Calculated properties

PBEsol (partly with r2SCAN force constants) + T-matrix and Boltzmann transport gives the O vacancy in rhombohedral IGZO (No. 160) (ordered model, O site with 3 Ga and 1 Zn neighbors, q = +2, defect density 1e20 cm⁻³, without phonon-carrier scattering) (remark: the same calculation in r2SCAN missed its lab check on dopants that give free carriers; the defect's scattering is probably a little low; the change in the bonds probably reaches beyond the atoms calculated; the real, disordered material conducts heat much less well; a lower structure may have been missed; this charge state may not be the stable one) a κ<sub>lat</sub> perpendicular to c at 300 K of 19.8 W/(m K) and a κ<sub>ph</sub>(300 K) along c of 16.4 W/(m K). PBEsol ΔSCF on r2SCAN+rVV10 geometries predicts that an N atom (in Cl3H2MoN; bonded to 2 H and Mo) of the adsorbed product of the step O-MoCl4* + NH3 → O-MoCl3(NH2)* + HCl (earlier: MoCl5 binds at O-H and loses Cl as HCl) on (101) surface of α-cristobalite SiO<sub>2</sub> with a single-silanol density of 4.9 nm⁻² (surface coverage 0.61 nm⁻²) (remark: its lab check passed, but had no case like this; the product may have lower forms) has a N 1s binding energy (referenced to the vacuum level of the adsorbate-free surface, calibrated to one measured line) of 404.44 eV. HISS gives a substitutional Re impurity at the Zr site in m-zirconium oxide (overall spin moment 2 μB when the defect charge is +1, 3 μB when it is 0) (remark: a lower electronic state was found; the host also self-traps holes; such barriers missed their lab check, and real ones can be far lower) a non-radiative hole-capture barrier by Marcus theory, starting from charge state 0 of 0.42 eV. LDA predicts that polar orthorhombic (Pca21) HfO2 with Si on 3.12% of the cation sites and uncompensated vacancies on 3.12% of the O sites (stress-free, one quasi-random Hf31SiO62 cell, uniform polarization reversal with the polar and spacer layers swapping roles) (remark: not checked against measurements) has an energy barrier for polarization reversal of 72.3 meV per formula unit, a relative energy of the reversed state (initial state = 0, dopants not redistributed) of 34.7 meV per formula unit and a switched charge density along c divided by two (P<sub>s</sub>) of 53.4 μC/cm². rev-vdW-DF2 gives the band of the O-H stretch of hydrogen-bonded OH bonded to Ga (one mode per cell) on GaN(0001) with 0.75 ML OH and 0.25 ML H<sub>2</sub>O on the top-layer Ga atoms (lateral cell size 1.0 nm²) (remark: the slab has an unscreened polarization field) a ν̃_harm of 3500 cm⁻¹. transition-state theory on optB88-vdW//r2SCAN+rVV10 predicts that the reaction Mo(CO)6 → Mo(CO)5* + CO at a full inhibitor layer of pivalic acid (bound by tBuCOOH + NH2* → C5H9O2* + NH3; 3.4 per nm²), less one molecule per cell, on amorphous Si3N4 with 4.3 NH2 and 4.3 NH per nm² (1.16 nm² cell, gas at 10 Pa) (remark: not checked against measurements; its edge-sharing tetrahedra may be unusually reactive; one patch of a glass that a learned potential made; the slab has a lower form; with estimated vibrations) has a log10 of the site-normalized net reaction rate in s⁻¹ at 150 °C, with competing channels neglected of -12.4, a log10 of the site-normalized net reaction rate in s⁻¹ at 250 °C, with competing channels neglected of -10.1 and a log10 of the site-normalized net reaction rate in s⁻¹ at 350 °C, with competing channels neglected of -8.5. r2SCAN+rVV10 predicts that Hf(NEt2)4 adsorbed on hydroxylated anatase TiO2(001), with 4.7 terminal OH per nm² (coverage 0.39 per nm², reacted: HfC16H41N4 (with H from the surface, unbound)) (remark: not checked against measurements; the real surface's reconstruction is left out; other products may be lower) has a reactive adsorption energy relative to the gas-phase molecule (negative = exothermic) of -2.16 eV. ωB97M-V//ωB97X-D3(BJ) gives the homogeneous gas reaction in which PtCl2(CO) oxidatively adds NH3 to afford PtH(NH2)Cl2(CO) (remark: this method missed its lab check on transition metals' reaction enthalpies) a 298 K reaction enthalpy of 26.7 kJ mol⁻¹, a ΔG of reaction at 100 °C and 1 bar of 83.9 kJ mol⁻¹, a ΔG of reaction at 200 °C and 1 bar of 98.9 kJ mol⁻¹, a ΔG of reaction at 300 °C and 1 bar of 113.6 kJ mol⁻¹ and a ΔG of reaction at 400 °C and 1 bar of 128.0 kJ mol⁻¹.